At the PBEsol (partly with r2SCAN force constants) + T-matrix and Boltzmann transport level, an As_Al center in zinc-blende aluminum phosphide (charge state +2, free-carrier scattering neglected, defect concentration 1 × 10²⁰ cm⁻³) (remark: the same calculation in r2SCAN missed its lab check on dopants that give free carriers) shows a lattice thermal conductivity κ_L at 300 K in the mass-only approximation for defect scattering of 51.1 W m⁻¹ K⁻¹. According to DFT (r2SCAN), wurtzite Al0.67Sc0.33N with La on 16.7% of the cation sites ((0001) film at +3% biaxial strain, one quasi-random Al24Sc16La8N48 cell, single domain) (remark: the same calculation in r2SCAN+rVV10 missed its lab check) has a piezoelectric modulus d33,f of a laterally clamped film along the surface normal of 15.04 pm/V. At the TASK level, oxygen vacancy (V_O) close to the interface between amorphous SiO2 and amorphous InGaZnO4 (2.2 Å into the a-InGaZnO4 from interface 2) (remark: one site in one model; shallow levels aren't counted; the defect moves or rebonds away from this site; a lower structure may be missing) shows a stable charge state at the VBM of amorphous InGaZnO4 of 2 e and a q(E_F = E_CBM), a-InGaZnO4 of 0.00 e. According to DFT (r2SCAN), S_Si substitutional defect at the coincidence-site interface of tetragonal-phase WSi2(110) and Ta-terminated WC-structured TaN(0001) (solute at the most compressed of the Si sites, 0.71 nm² of interface per solute, matching 4:9 surface unit cells, rotated 0.2°, TaN at 3.1% and 2.3% strain) (remark: not checked against measurements; an idealized interface, with no sites tried inside the TaN) has a segregation energy relative to a substitutional site in bulk WSi2 (negative = favorable segregation) of -0.40 eV. According to DFT (r2SCAN), a Ga atom (bonded to 4 O at 1.81 to 1.88 Å) (the lower in coupling of 2 such) in amorphous Ga-Zn mixed oxide with a molar Ga-to-Zn ratio of 1:2 (undefected host, quenched structure no. 1) (remark: such values missed their lab check; a learned potential made the glass) has a ⁷¹Ga quadrupolar coupling constant C_Q of 11.3 MHz and an asymmetry parameter of the nuclear quadrupole interaction of 0.65. At the HSE06 on r2SCAN geometries level, an O atom (neighbours In at 2.07 Å (which has 6 O), In at 2.16 Å (4 O), In at 2.28 Å (6 O), In at 2.51 Å (6 O); 3.25 Å from the defect) at an O vacancy (charge +1; the missing O was bonded to 2 In and 1 Ga; nearest metals In at 1.9 Å, In at 2.0 Å, Ga at 2.8 Å, In at 3.2 Å and In at 4.0 Å) in amorphous In-Ga-Zn oxide (In:Ga:Zn = 4:1:1) (remark: a learned potential made the glass; it may ionize in a larger cell; this form is never the stable one in HSE06) shows a local s spin magnetization inside the PAW sphere of 0.004 electrons and a p-electron spin moment of the atom within its PAW sphere of 0.038 electrons. At the TASK level, an O vacancy with added H near the interface of orthorhombic Hf0.5Zr0.5O2(100) on amorphous SiO2 (0.3 Å into the orthorhombic Hf0.5Zr0.5O2 from interface 1) (remark: one site in one model; shallow levels aren't counted; the passivant doesn't stay bonded at the defect; includes a wider rearrangement of the stack; its depth differs with its charge) shows a most stable charge state for E_F at the valence band maximum of orthorhombic Hf0.5Zr0.5O2 of 3 e and a thermodynamically stable charge state at E_F = E_CBM of orthorhombic Hf0.5Zr0.5O2 of -1 e. According to DFT (r2SCAN), polar orthorhombic HfO2 (space group Pca2_1) with 3.12% of the cations replaced by Y and 3.12% by Ta (zero pressure, one Hf30YTaO64 SQS) (remark: not checked against measurements) has an orientationally averaged ε_∞ of 4.72. According to DFT (r2SCAN), an O atom (bonded to 2 In and 1 Zn at 1.94 to 2.16 Å) in low-density a-InGaZnO4 (ρ = 5.24 g/cm³) (undefected host, quenched structure no. 4) (remark: such values missed their lab check; a learned potential made the glass) has a nuclear quadrupole coupling constant C_Q of ¹⁷O of 3.45 MHz and an asymmetry parameter of the nuclear quadrupole interaction of 0.64. At the DFT (PBEsol) level, rock salt Al0.67Sc0.33N with Be on 4.17% of the cation sites and O on 4.17% of the anion sites (stress-free, one quasi-random Al30Sc16Be2N46O2 cell) (remark: the same calculation in r2SCAN+rVV10 missed its lab check) shows an energy relative to the wurtzite phase of 42.5 meV per formula unit. According to r2SCAN-D4/SMD//B3LYP-D4, the aqueous cleavage of the P-O bond of PO(OH)2-OSi(OH)3 (a cluster model of phosphosilicate glass) by F⁻ (3 additional explicit water molecules, 1 M etchant, associative mechanism) (remark: this method missed its lab check; the change with temperature is unreliable) has a log10 of the reaction rate per bond in 1/s from the Eyring equation at 80 °C with 1 M etchant of -3.4. According to DFT (r2SCAN), a nearest-neighbor H_i–N_O pair in ZnO (zinc oxide) (charge 0, Cs symmetry, atom: the defect's H, with 1 N as neighbours) has a largest wavenumber from the one-atom partial Hessian (rest of the lattice frozen) of 3190 cm⁻¹, a single-atom vibrational frequency along the axis of intermediate stiffness with all other atoms frozen of 785 cm⁻¹ and an Einstein-oscillator wavenumber ν̃_E for one atom vibrating along its axis of smallest force constant in an otherwise rigid lattice of 743 cm⁻¹. According to ωB97X-D3(BJ), gaseous RhH(OAc)2⁺ (doublet, cation of: bis(acetato)hydridorhodium) has a zero-point energy E_ZP of 3.050 eV. According to r2SCAN-D4//PBE0-D3(BJ), the gas-phase reaction SnMe3(iBu) → SnMe3 + iBu has a bond-breaking enthalpy at 298 K of 250.1 kJ/mol. At the DFT (r2SCAN) level, TaN (tantalum nitride) (P-6m2, no. 187) (structure type WC, shear plane (0001), shear direction [2-1-10], other σ_ij = 0) shows a true stress in shear at 1.4% strain of 3.51 GPa, a true stress in shear at 3.5% strain of 8.72 GPa, a true stress in shear at 7% strain of 17.0 GPa, a true stress in shear at 10.5% strain of 24.4 GPa and a true stress in shear at 14% strain of 30.7 GPa. According to collision theory for hard spheres 5 Å across, the gas-phase reaction NH3 + Si(O)(OSiH3)2 → Si(OH)(NH2)(OSiH3)2 (second reactant: a molecular model of a silanone, which is an Si=O; surface modeled: silica) (remark: not checked against measurements; no saddle was found, and the real rate may be far lower) has a log10 rate constant (upper bound, cm3 molecule-1 s-1, 100 °C, high-P limit) of -9.2, a log10 rate constant (upper bound, cm3 molecule-1 s-1, 200 °C, high-P limit) of -9.2, a log10 rate constant (upper bound, cm3 molecule-1 s-1, 300 °C, high-P limit) of -9.2 and a log10 rate constant (upper bound, cm3 molecule-1 s-1, 400 °C, high-P limit) of -9.1.